DFT results

anti-CdCl2-type Cs₂O (space group R-3m), +1.5% (0001) biaxial strain
functional: PET-OMat-S (machine-learned potential)
minimum optical phonon frequency ω_min at the Γ point (imaginary modes negative): 50.13 cm^-1

BaCF (space group C2/m)
functional: PET-MAD-S 1.6 (machine-learned potential)
minimum optical phonon frequency ω_min at the Γ point (imaginary modes negative): 61.11 cm^-1

Al₅Ru (space group P4/mmm)
functional: PET-OMat-S (machine-learned potential)
minimum optical phonon frequency ω_min at the Γ point (imaginary modes negative): 77.23 cm^-1

Sc₂MgSe₄ (space group I-4)
functional: PBEsol
minimum optical phonon frequency ω_min at the Γ point (imaginary modes negative): 60.06 cm^-1
orientationally averaged electronic relative permittivity εr,∞: 5.670
n_avg (long-wavelength limit, mean over directions): 2.381
birefringence Δn (ne − no): 0.046

Rh₄CoEuP₂ (space group Immm)
functional: PBEsol
minimum optical phonon frequency ω_min at the Γ point (imaginary modes negative): 96.96 cm^-1

Co4Cu3Al (space group Cm)
functional: MACE-MPA-0 (machine-learned potential)
minimum optical phonon frequency ω_min at the Γ point (imaginary modes negative): 98.80 cm^-1

Al₂GaS₃ (space group C2/m)
functional: SevenNet-0+D3(BJ) (machine-learned potential)
minimum optical phonon frequency ω_min at the Γ point (imaginary modes negative): 41.11 cm^-1

MnRh5Co2 (space group I4/mmm)
functional: MACE-MPA-0 (machine-learned potential)
minimum optical phonon frequency ω_min at the Γ point (imaginary modes negative): 115.7 cm^-1

Zn₂Au₂LaLi (space group C2/m)
functional: PBEsol
remark: doubtful: it relaxed to a cell whose proportions differ from the given one's by over 8%
minimum optical phonon frequency ω_min at the Γ point (imaginary modes negative): 51.86 cm^-1

ZrRh6Ga (space group P4/mmm)
functional: PET-OMat-S (machine-learned potential)
minimum optical phonon frequency ω_min at the Γ point (imaginary modes negative): 102.3 cm^-1

TaTi₃C₂Al₂ (space group Pmm2)
functional: PET-OMat-S (machine-learned potential)
minimum optical phonon frequency ω_min at the Γ point (imaginary modes negative): 74.96 cm^-1

Ti3VC3 (space group Cmcm)
functional: MACE-MPA-0 (machine-learned potential)
minimum optical phonon frequency ω_min at the Γ point (imaginary modes negative): 152.0 cm^-1

Ge₆O (space group P-31m)
functional: GFN1-xTB (tight binding)
remark: doubtful
minimum optical phonon frequency ω_min at the Γ point (imaginary modes negative): -200.9 cm^-1

Cd3ZnSe4 (space group P-43m)
functional: PBEsol
minimum optical phonon frequency ω_min at the Γ point (imaginary modes negative): 42.70 cm^-1
birefringence Δn (ne − no): 0.000

Fe₄ULiSb₄ (space group Cmmm)
functional: PET-OMat-S (machine-learned potential)
minimum optical phonon frequency ω_min at the Γ point (imaginary modes negative): 57.67 cm^-1

Al₃Co₂Ti₃ (space group P-62m)
functional: EAM (force field)
remark: doubtful: it relaxed to a cell whose proportions differ from the given one's by over 8%
minimum optical phonon frequency ω_min at the Γ point (imaginary modes negative): 62.16 cm^-1